First-principles data

## trigonal Mo4 S3 Se5 (P3m1, #156), P3m1 order with 25% unlike pairs
PET-MAD-S 1.6+D3(BJ) (machine-learned potential) results
energy relative to the P3m1 order with 15% unlike pairs: -1.204 meV/atom

## monoclinic Co1 O12 Sn3 Sr5 (Cm, #8)
PBE+U results
formation energy: -2.58 eV/atom

## cubic Al1 Cd2 Mn1 (Fm3̄m, #225)
PBE results
density of states within about 0.2 eV of the Fermi level: 0.556 states/eV per atom
mean Fermi velocity: 5.006 10⁵ m/s
spin polarisation near the Fermi level: -38.53 %
largest spin moment on one atom: 3.592 μB

## trigonal Al1 As3 Ga2 (P3m1, #156), +1.5% biaxial strain in the (0001) plane
PBEsol results
remark: without LO-TO splitting
highest zone-center phonon frequency: 359 cm-1

## beta-yttrium pyrosilicate, -3% biaxial strain in the (100) plane
r2SCAN results
energy relative to the unstrained cell: 15.36 meV/atom
mean in-plane stress, positive in tension: -6.052 GPa

## FePO3 (R3m), -0.5% biaxial strain in the (0001) plane
PBEsol results
lattice constant a: 5.407 Å
lattice constant c: 7.394 Å
density: 3.588 g/cm³
mean distance to the nearest neighbour: 1.704 Å
shortest distance from Fe to its first shell of neighbours: 1.895 Å
longest distance from Fe to its first shell of neighbours: 1.895 Å

## hexagonal C2 Hf1 Si1 (P6₃mc, #186)
PET-OMAD-S (machine-learned potential) results
remark: without LO-TO splitting
highest zone-center phonon frequency: 800 cm-1

## trigonal Br2 Ge3 I4 (P3̄m1, #164), -2% biaxial strain in the (0001) plane
rev-vdW-DF2 results
lattice constant a: 4.087 Å
lattice constant c: 20.47 Å
density: 4.965 g/cm³
mean distance to the nearest neighbour: 2.942 Å
shortest distance from Ge to its first shell of neighbours: 2.847 Å
longest distance from Ge to its first shell of neighbours: 2.990 Å

## orthorhombic Mg1 Pb1 Sn1 (Fmmm, #69)
r2SCAN+rVV10 results
density of states within about 0.2 eV of the Fermi level: 0.462 states/eV per atom

## orthorhombic Al1 Ga1 N3 Y1 (Imm2, #44), on the lattice of ScGaAlN3
r2SCAN+rVV10 results
calculated smallest direct gap: 2.301 eV

## In2Ga3Al3N8 (Pm)
mBJ results
hole mass (harmonic mean over directions): 0.826 m_e

## tetragonal Ba3 O9 Ti2 Zr1 (P4mm, #99), +1% biaxial strain in the (001) plane
rigid-ion Morse (force field) results
volume: 13.7 Å³/atom